DFT results

AgTeY$_2$ (Cmcm), Vac$_{\mathrm{Ag}}^{×}$; r2SCAN+rVV10; vacancy-induced change in total magnetic moment: 1.01 Bohr magnetons
Au$_2$BaKSb$_2$ (P-3m1), Vac$_{\mathrm{Au}}^{×}$; r2SCAN; vacancy-induced change in total magnetic moment: 0.00 Bohr magnetons
Ca$_4$NaO$_{25}$Si$_5$TaTi$_4$ (P1), Vac$_{\mathrm{O}}^{×}$; r2SCAN+U; vacancy-induced change in total magnetic moment: 2 Bohr magnetons
Bi$_2$Se$_5$Sn$_2$ (P-3m1), Vac$_{\mathrm{Se}}^{×}$; r2SCAN+rVV10; vacancy-induced change in total magnetic moment: 0.00 Bohr magnetons
Fe$_3$MnTi$_2$ (P6$_3$/mmc), Vac$_{\mathrm{Fe}}^{×}$; r2SCAN; vacancy-induced change in total magnetic moment: -2.25 Bohr magnetons
chalcopyrite AgInSe2 (I-42d), neutral Ag vacancy; r2SCAN+rVV10; vacancy-induced change in total magnetic moment: 0.00 Bohr magnetons
Ba3SrAg4 (Pm), neutral Ba vacancy; r2SCAN; vacancy-induced change in total magnetic moment: 0.00 Bohr magnetons
BaK$_3$Pt$_8$ (R3m), Vac$_{\mathrm{Ba}}^{×}$; r2SCAN; vacancy-induced change in total magnetic moment: 0.00 Bohr magnetons
CrLiMo$_2$O$_8$ (P-1), Vac$_{\mathrm{Cr}}^{×}$; r2SCAN+U; vacancy-induced change in total magnetic moment: 4 Bohr magnetons
Bi$_3$InSe$_6$ (R3m), Vac$_{\mathrm{Se}}^{×}$; HSE06+D3; vacancy-induced change in total magnetic moment: 0.00 Bohr magnetons
PbTiTeO6 (P312), neutral O vacancy; r2SCAN; vacancy-induced change in total magnetic moment: 0.00 Bohr magnetons
Ca$_4$HfN$_4$ (P-1), Vac$_{\mathrm{Ca}}^{×}$; r2SCAN (remark: unsure); vacancy-induced change in total magnetic moment: 0.00 Bohr magnetons
Pb5Ti5O14 (P1), neutral O vacancy; r2SCAN+U; vacancy-induced change in total magnetic moment: 2 Bohr magnetons
In$_3$Sb$_3$Sc$_{10}$ (P-62m), Vac$_{\mathrm{Sc}}^{×}$; r2SCAN; vacancy-induced change in total magnetic moment: 0.04 Bohr magnetons
CdK$_2$O$_2$ (Pbcn), Vac$_{\mathrm{Cd}}^{×}$; r2SCAN; vacancy-induced change in total magnetic moment: 2 Bohr magnetons
K3IrO4 (I4/mmm), neutral O vacancy; r2SCAN; vacancy-induced change in total magnetic moment: 0.00 Bohr magnetons